Within EAM (force field), Al10TaW [P312] (remark: without LO-TO splitting) is found to have a highest zone-center phonon frequency of 285 cm⁻¹.